Computed values

formula; space group; system; functional; remark; result
Ru_3 on hydroxylated monoclinic HfO2(-111), terminal OH density 2.3 nm⁻², bridging OH density 2.3 nm⁻²; -; best structure from the search, no reaction with the substrate; rev-vdW-DF2; "the same calculation in r2SCAN+rVV10 missed its lab check; the intact adatom is only metastable; rests on an intact structure that is metastable against reacting with the surface"; "per-atom dissociation energy of the supported cluster into isolated adatoms 0.93 eV; energy to remove one atom from the cluster as an isolated adatom 1.50 eV"
diamond cubic Si; Fd-3m; N on Si's site next to interstitial C, net spin 1 μB at charge 0 and 0 μB at charge -1; HSE06 + one-dimensional multiphonon theory; such values missed their lab check badly, and real capture can be far faster; "electron capture cross section by direct multiphonon emission at 300 K for the defect in charge state 0 3.5e-14 cm²; electron capture cross section by direct multiphonon emission at 150 K for the defect in charge state 0 6.2e-14 cm²; electron capture cross section by direct multiphonon emission at 450 K for the defect in charge state 0 2.4e-14 cm²; electron capture coefficient Cn at 300 K by direct multiphonon capture, initial charge state 0 7.3e-07 cm³/s; thermal activation energy of σn near 300 K, electron capture at q = 0 -0.02 eV"
amorphous InGaZnO4 of low density (5.24 g/cm³); -; "In atom (neighbours O at 2.01, 2.05, 2.18 and 2.28 Å; nearest metal Ga at 2.94 Å; 5.08 Å from the defect) at an O vacancy holding one H (charge 0; as H on metal; the missing O was bonded to 2 Ga and 1 Zn; nearest metals Ga at 1.7 Å, Zn at 2.0 Å, Ga at 2.3 Å, Zn at 3.0 Å and Zn at 3.4 Å)"; LAK on r²SCAN geometries; "a learned potential made the glass; it may ionize in a larger cell; this form is never the stable one in HSE06"; "l = 0 component of the spin population in the atom's PAW augmentation sphere 0.049 electrons; α minus β p-electron population in the atom's PAW sphere 0.056 electrons; spin-up minus spin-down d occupation in the atom's PAW sphere 0.017 electrons"
cubic diamond (C); -; defect pair of substitutional N and substitutional Be (NC–BeC), q = +1, S = 1, approx. C3v; PBEsol on HSE06 geometries; -; "total net spin on beryllium atoms 0.18 electrons; total net spin on carbon atoms 1.81 electrons; total net spin on nitrogen atoms 0.01 electrons"
zinc blende Si0.5Ge0.5; No. 216; S substituting for Si (SSi), an ordered alloy, charge +1, spin 1/2, about Td symmetry, nucleus: Ge with 3 Si at 2.39 Å and 1 S at 2.51 Å, with the most spin, mean of 4 alike; HSE; the isotropic part lacks core polarization; "isotropic component of the germanium-73 hyperfine tensor -17.4 MHz; anisotropic ⁷³Ge hyperfine coupling constant b (A∥ = a + 2b) -5.90 MHz"
amorphous mixed oxide of indium, gallium and zinc in the atomic proportions 3:2:1; -; "O atom (of a hydroxyl; neighbours Ga at 1.85 Å (which has 4 O), Zn at 2.18 Å (5 O); H at 0.972 Å; 0.97 Å from the defect) at interstitial H (charge +1; as a hydroxyl; nearest metals Ga at 2.4 Å, Zn at 2.5 Å, Ga at 3.1 Å, In at 3.2 Å and Zn at 3.7 Å)"; r²SCAN with half a core hole; "such values missed their lab check; a learned potential made the glass"; "E_onset(with defect) − E_onset(without defect) for the same atom's O K-edge absorption 2.38 eV; O K-edge absorption centroid shift relative to the same atom without the defect 1.34 eV"
hexagonal SiC; No. 186; vacancy-type Frank partial, C core, with interstitial C at the core,, 4H, 1/4[0001] Burgers vector, ⟨11-20⟩ line, (0001) fault, lowest core configuration found, one defect per 12.3 Å of dislocation line; HSE06 on r²SCAN geometries; "the same calculation in r2SCAN missed its lab check in Si; the core shifts or is rebuilt, so it depends on the defects' spacing; may include the metastable core's own relaxation"; "segregation energy to the dislocation with EF at VBM + 0.74 eV, sign chosen so that positive means attraction 4.66 eV; segregation energy to the dislocation with EF at VBM + 2.27 eV, sign chosen so that positive means attraction 5.03 eV"
α-cristobalite SiO2(101) with 4.9 single silanols per nm²; -; "reaction O-Cr(C5H5)* + H2O → O-Cr(OH)* + CpH (co-reactant's ligand exchange; following O-H* + CrCp2 → O-Cr(C5H5)* + CpH; the grafted Cr is bonded to one O and one OH of the surface), 1.63 nm² cell"; r²SCAN+rVV10; not checked against measurements; "ΔE_ads before reaction (negative if bound) -0.89 eV; energy of reaction between isolated reactants and isolated products 0.72 eV; energy of the adsorbed products relative to the separated reactants, before desorption -0.60 eV; energy of desorption of the gaseous product 1.32 eV"
Zr2Al2O7 in non-crystalline form; -; one H2 molecule, at the bottleneck in one periodic cell, closest contact 1.82 Å between H of the gas and O of the glass, opening centred 1.78 Å from the nearest atom of the undisturbed structure; r²SCAN+rVV10; "not checked against measurements; a learned potential made the glass; for the intact gas, which may also react with the glass; the gas only turns or shifts at the saddle"; "permeation activation energy EP (maximum along the most favorable pathway through the glass, measured from the free gas) 2.26 eV; migration energy Em (deepest site to the peak of the lowest-barrier path across the glass) 2.24 eV; zero-point energy correction to the permeation barrier 0.25 eV"
HfZrO4; Pc; Sr on Hf's site, net spin 1 μB at charge -1 and 0 μB at charge -2; HSE; "one charge is never the lowest (negative U); from an extrapolated curve; such barriers missed their lab check, and real ones can be far lower"; Marcus barrier for electron capture in charge state -1 1.70 eV
cubic Y2O3; No. 206; defect pair of Ge substituting for Y and F substituting for O (GeY–FO), charge -1, spin 1/2, on the Y site with 6 O at a mean 2.28 Å, about C1 symmetry, nucleus: Ge with 2 O at 1.89 to 1.92 Å, part of the defect and with the most spin; r²SCAN on HSE06 geometries; the isotropic part lacks core polarization; "isotropic component of the germanium-73 hyperfine tensor -64.2 MHz; anisotropic ⁷³Ge hyperfine coupling constant b (A∥ = a + 2b) -29.3 MHz"
CH2CH2I adsorbed on Ru(0001) precovered with 2.9 tmm per nm²; -; 1.02 nm² cell, tmm: trimethylenemethane; r²SCAN+rVV10//rev-vdW-DF2; "the same calculation in rev-vdW-DF2 missed its lab check on clean surfaces; an adsorbed state may be short-lived"; formation energy E_f with respect to gaseous CH4, HI and H2 1.88 eV
alpha-Al2O3; -; N at an interstitial site (N_i), net spin moment: 2 μB for charge +1, 1 μB for charge 0; HISS; "the same atoms are lower as another defect; one vibration describes it poorly; such values missed their lab check"; "electron–phonon coupling strength (Huang–Rhys factor) in charge state +1, from the geometry of charge state 0 24; effective phonon frequency ħΩ for charge state +1 in the +1/0 configuration coordinate diagram 63 meV; electron–phonon coupling strength (Huang–Rhys factor) in charge state 0, from the geometry of charge state +1 30; effective phonon frequency ħΩ for charge state 0 in the +1/0 configuration coordinate diagram 74 meV; 0 K emission peak width (FWHM) for capture of a VBM hole by the 0 charge state 0.65 eV"
protolysis of CpRh(CO)2 by CH3SH in the gas phase, giving Rh(CH3S)(CO)2 and cyclopentadiene; -; -; PW6B95-D3(BJ)//ωB97X-D3(BJ); "the same calculation in ωB97M-V missed its lab check on activation energies; the saddle lies below the separated products; part of the path wasn't followed, so the barrier may be higher"; H(TS) − H(separated reactants) at 298 K on the singlet (S = 0) surface 70.8 kJ mol⁻¹
zinc-blende GaAs; F-43m; interstitial C, neutral, 2 unpaired electrons; HSE06 (partly with r²SCAN force constants) + T-matrix; "not checked against measurements; leaves out scattering by the defect's spin or reorientation; from a small supercell, whose images affect the defect strongly; rough, as an atom is too loosely held to be harmonic"; ν_res, lowest resonant scattering frequency of phonons, sharp or broad, from phase shifts 0.70 THz
clean GaP(110); -; "etch step *Ga + *PH2 + HCl(g) → *Ga-Cl + PH3(g) (HCl turning PH2 into PH3; once the site has reacted with 2 HCl), lateral cell area of 1.25 nm²"; r²SCAN+rVV10; the saddle may be that of another motion; "zero-point correction to the activation barrier from the adsorbed state -0.08 eV; ZPE(TS) − ZPE(separated reactants) 0.03 eV"
Ni3Si; Pm-3m; interstitial Ar, another low site, Ar takes a site of Si and pushes that atom out, Ar next to 11 Ni and 2 Si, host Si/Ni displaced off the lattice sites, 0.51 Å from the nearest ideal Si site; r²SCAN; rough, from a coarse k-mesh; relaxation volume ΔV_rel 31.2 Å^3
clean Co(0001) surface; -; "Cl atom (in Cl4W; bonded to W) of the adsorbed product of the step WCl5 → WCl4* + Cl*, 1.19 nm⁻² coverage"; RPBE ΔSCF on r²SCAN+rVV10 geometries; "not checked against measurements; the program warned about the relaxation's electronic state; the product may have lower forms"; Cl 2p3/2 BE shift (after adding the work function of the surface without adsorbates, reference: Cl attached to H in HCl vapor) -4.35 eV
non-crystalline In-Zn oxide of metal composition In:Zn = 1:1; -; "Zn atom (bonded to 4 O; 2.89 Å from the defect) at an O vacancy (charge 0; the missing O was bonded to 1 In and 3 Zn; nearest metals In at 1.5 Å, Zn at 1.9 Å, Zn at 2.2 Å, Zn at 2.9 Å and Zn at 3.3 Å)"; r²SCAN; "not checked against measurements; a learned potential made the glass; with the core hole its sign may differ"; "initial-state Zn 1s core-level binding energy shift relative to the Zn average in the defect-free film 0.51 eV; defect-induced initial-state shift in the Zn 1s binding energy of the same atom 0.36 eV"
amorphous Ti48C12N40; -; melt-quenched, atoms at rest; PBEsol + Kubo-Greenwood; "the same calculation in r2SCAN missed its lab check on glasses; some light atoms bonded to each other; a learned potential made the glass"; ρ(T → 0) 279 μΩ·cm
MFM capacitor at V = 0 (film: Pca21 Hf0.5Zr0.5O2 (111), both electrodes: Ru (0001)); -; 6 cation planes thick, ordered alloy, hcp Ru strained to fit the film, abrupt single-domain model, polarization counted from cubic fluorite, with Nb in place of the metal of the electrode's first plane at its top interface, polarized toward the top interface, planes counted from the interface that the polarization points away from; r²SCAN+rVV10; "not checked against measurements; the film became distorted at an interface"; "N(EF) in cation plane 1 0.088 per eV per cation; N(EF) in cation plane 2 0.0052 per eV per cation; N(EF) in cation plane 3 0.00029 per eV per cation; N(EF) in cation plane 4 0.00038 per eV per cation; N(EF) in cation plane 5 0.0084 per eV per cation; N(EF) in cation plane 6 0.15 per eV per cation"
Si dangling bond back-bonded to two Si and one O near the HfO2/Si(001) interface; -; 0.6 Å into the Si from interface 2, the lower (001) face of Si against HfO2, total charge -1, reaction: Si-H → H in one of that atom's back bonds; r²SCAN + transition-state theory with a kT/h prefactor; "one path at one site in one model; a carrier stays in the bands, so the reacting atoms have another charge; the same calculation in HSE06 missed its lab check"; "lg(kf/s⁻¹), ZPE-corrected, at 125 °C -11.8; lg(kf/s⁻¹), ZPE-corrected, at 400 °C -1.4"
Ta(110) with 0.8 Br per nm² on its terrace; -; etch step *Ta + *Br → TaBr(g) (the Ta is an adatom, and takes Br from the terrace), 1.23 nm² cell; r²SCAN+rVV10; "not checked against measurements; a higher saddle may lie on the way; the open-shell product is less sure"; Ea,overall (largest rise from any state to a later one, incl. desorption) 7.32 eV
amorphous mixed oxide of indium, gallium and zinc in the atomic proportions 1:2:1; -; O atom (bonded to 1 Ga and 3 Zn at 1.89 to 2.12 Å), no defects, quench #5; HSE06 on r²SCAN geometries; "such values missed their lab check; a learned potential made the glass"; C_Q(¹⁷O) -3.37 MHz